Formula & Space group & Case & Theory & Remark & Result \\
\hline
3C-SiC & F-43m, No. 216 & K$_\text{i}$ center & DD-RSH-CAM & a lower state may be missing; this method missed its lab check & maximum stable charge state 1 e; lowest stable defect charge state 0.00 e \\
Σ5(310)[001] symmetric tilt GB in fcc Rh & - & - & PBEsol + Landauer transport & the same calculation in r2SCAN missed its lab check & Sharvin-corrected specific resistance 0.545 fΩ m²; mean electron reflection probability 56.1 %; Landauer–Büttiker conductance per unit area 1.031 ×10¹⁵ S/m² \\
ligand loss from adsorbed Ru(cyclo[C(CHCH$_3$)CHCHCHCHCH])(chd) to give Ru(chd)* and cyclo[C(CHCH$_3$)CHCHCHCHCH]* on Ru(0001) & - & chd: 1,3-cyclohexadiene & r2SCAN+rVV10//rev-vdW-DF2 & the same calculation in rev-vdW-DF2 missed its lab check; close to its periodic image, so may depend on the cell's size; the barrier may be far too high, as the path may not begin at the reactant's lowest pose; no saddle, as the path falls straight to the products & activation energy along the proposed path, from the adsorbed reactant 0.49 eV \\
Si(100)-(2×1):H with H–Si–Si–H dimers & - & C atom (in C4H10AlO; bonded to 3 H and Al) of the adsorbed product of the step Si-H* + AlMe2(OiPr) → Si-AlMe(OiPr)* + CH4, at a coverage of 0.85/nm² & HSE06 ΔSCF on r2SCAN+rVV10 geometries & its lab check passed, but had no case like this; the product may have lower forms & C 1s XPS peak position on a binding-energy scale zeroed at the adsorbate-free surface's vacuum level and calibrated with one measured line 288.40 eV \\
HfN & Fm-3m, No. 225 & Co diffusing by the vacancy mechanism, N-site species + V_N pair, chemical-potential range cut off by elemental precipitation or spontaneous vacancies, stability against other compounds not imposed & PBEsol on r2SCAN geometries & the same calculation in r2SCAN missed its lab check; diffusion in real samples may be far faster & Hf-rich activation energy for diffusion via equilibrium vacancies 2.84 eV; N-rich activation energy for diffusion via equilibrium vacancies 4.74 eV \\
NbC & Fm-3m, No. 225 & Mo diffusing by the vacancy mechanism, Nb-site substitutional–vacancy pair, vacancy also on the Nb site & RPBE on r2SCAN geometries & not checked against measurements; the ideal crystal is unstable in this method & solute–vacancy binding energy (positive = attractive) 0.13 eV \\
gaseous CH3N(CH3)CH2C(CH3)O & - & 10 Pa in 100 Pa N$_2$ & unimolecular rate theory on ωB97M-V//PBE0-D3(BJ) & this method missed its lab check on main-group rates; faster routes may be missing & log10 of an upper bound on the total one-step unimolecular decomposition rate in s⁻¹ at 100 °C -21.8; log10 of an upper bound on the total one-step unimolecular decomposition rate in s⁻¹ at 200 °C -12.9; log10 of an upper bound on the total one-step unimolecular decomposition rate in s⁻¹ at 300 °C -7.1; log10 of an upper bound on the total one-step unimolecular decomposition rate in s⁻¹ at 400 °C -3.0; lower bound on the temperature at which the total one-step unimolecular decomposition rate reaches 0.01 s⁻¹ 430 °C \\
amorphous In-Ga-Zn oxide (In:Ga:Zn = 4:2:3) & - & H atom (neighbours In at 1.81 Å (which has 5 O), Zn at 1.99 Å (4 O); nearest O at 2.52 and 2.71 Å; H at 2.16 Å) at an O vacancy holding two H (charge 0; as two H on metals; the missing O was bonded to 3 In and 1 Zn; nearest metals Zn at 2.1 Å, In at 2.2 Å, In at 2.3 Å, In at 2.5 Å and Zn at 3.1 Å) & LAK on r2SCAN geometries & such values missed their lab check, which had only other elements; a learned potential made the glass & nuclear quadrupole coupling constant C_Q of ²H 0.058 MHz; EFG asymmetry parameter η 0.07 \\